First-principles data

A (210) slab of rock-salt scandium(II) oxide was studied in GGA-PBE, where its electron work function equals 2.81 eV. Cr₄VGe₃ (I4/mcm) was studied in LDA, where its magnetic moment equals 0.00 μ_B/atom. Within VASP (PBEsol with hybrid band edges), GaAs–10% GaP solid solution with 10^16.7 cm⁻³ Zn doping, grown at 800 °C (anion share 0.5) is found to have a log₁₀ of the hole density in cm⁻³ of 16.69, a log10 of the compensating charge concentration in cm⁻³ of 13.75 and a thermodynamic supersaturation of -1.28 eV. Within r²SCAN, H|Ge4|H at +0.8% strain with 18×10¹² holes per cm² is found to have an energy-gap Stark shift of -34 meV and an applied gate voltage of -1.43 V. Within r²SCAN+rVV10, CoSrN (P4₂/mmc) is found to have a density ρ of 5.32 g/cm^3, a formation energy ΔE_cp relative to the most competing phases of -12 meV per atom, an energy of cohesion of 4.53 eV/atom and a N(E_F) of 0.06 per eV per atom. PtTe (R3̄m) was studied in optB86b-vdW, where its barrier height for layer gliding equals 13.74 meV Å⁻² and its interlayer sliding barrier (at the harder gap if there are two) equals 13.74 meV Å⁻². BaAlO₄B (C2/c) was studied in r²SCAN, where its formation energy from the elements equals -3.11 eV/atom. A (100) slab of defect chalcopyrite mercury gallium sulfide was studied in band alignment in G0W0 (on r²SCAN's bands), where its IP (G0W0) equals 8.05 eV and its EA (G0W0, most stable surface) equals 5.01 eV. anti-CdCl2-type Cs2O (R-3m) was studied in r²SCAN+rVV10, where its calculated band gap E_g equals 1.57 eV. In the lab, it shows a band gap of 2.0 eV (approximate). Within r²SCAN+rVV10, FeTiTe (F-43m) is found to have a magnetic moment of 0.00 μ_B/atom. VZrGe (I4/mmm) was studied in r²SCAN, where its formation energy from the elements equals -0.76 eV/atom. orthorhombic perovskite RhNdO₃ was studied in r²SCAN (remark: 4f moments left out), where its magnetic moment equals 0.00 μ_B/atom. A (0001) slab of W₂BS₂ (P6₃/mmc) was studied in r²SCAN, where its γ_surf equals 0.03 J m⁻². the Pt overlayer on Ni/Ru(0001) held at 1 Pa and 25 °C was studied in RPBE (remark: counted from water less hydrogen), where its energy of O* equals 2.24 eV. Ca2AlNbO6 (P21/c) was studied in r²SCAN, where its ion-clamped dielectric constant (r²SCAN) equals 4.24. Na₃BS₃ (sodium orthothioborate) (C2/c) was studied in r²SCAN+rVV10, where its magnetic moment equals 0.00 μ_B/atom.